Computed values

| Crystal | Space group | Case | Functional | Density of states within about 0.2 eV of the Fermi energy [states/eV per atom] |
|---|---|---|---|---|
| MgSiTe3 | R3m | two-dimensional crystal, 3 layers | rVV10 | 0.482 |